Simulation summary

With r2SCAN meta-GGA, we obtain for ThP₇ (thorium heptaphosphide) [P2₁2₁2₁] a states at the Fermi level per eV per atom of its element (Th 6d) of 0.076, a states at the Fermi level per eV per atom of its element (Th 5f) of 0.10 and a states at the Fermi level per eV per atom of its element (P 3p) of 0.084.
Calculations on NaKN [C2/m] with r2SCAN+rVV10 yield a net magnetic moment of 0.00 μB/atom.